| compound | space group | case | method | calculated band gap [eV] |
|---|---|---|---|---|
| In2ScYN4 | I4/mmm | at 8 GPa | DFT-HSE06 | 1.25 |
| Cu2Mg2Ba3P4 | P-3m1 | on the lattice of Ba3Mg2Cu2As4 | evGW@r2SCAN | 0.85 |
| pyrite-type GeN2 | - | - | DFT-r2SCAN | 2.97 |
| AgTi | Pm-3m | - | AM05+SOC | 0.00 |
| As4S5 | P21/m | at 1 GPa | PBE0-1/3 | 3.58 |
| ordered In0.25Ga0.25Al0.5N | P-42m | +1% biaxial strain in the (001) plane | DFT-HSE06 | 3.10 |
| HgCaCl2 | R-3m | - | DFT-HSE06 | 3.62 |
| C2F4 | P21/c | - | rVV10 | 4.65 |
| AuPt2 | Fd-3m | - | DFT-HSE06 | 0.00 |
| IrInS | Pmn21 | - | DFT-HSE06 | 1.03 |
| Ta5Co | C2/m | - | DFT-PBEsol | 0.00 |
| Bi4Se3O4 | Amm2 | -1.2% biaxial strain in the (010) plane | DFT-HSE06 | 1.25 |